Calculated properties

When rhombohedral BiFeO3 (R3c) (at 8 GPa) is calculated with PBE, the net moment is 0.00 μB per atom. Experiment gives BiFeO3 (perovskite) a saturation moment per atom of 0.01 μB (in a saturating field, 5 K, weak ferromagnetism of canted antiferromagnet, epitaxial film, SQUID magnetometry).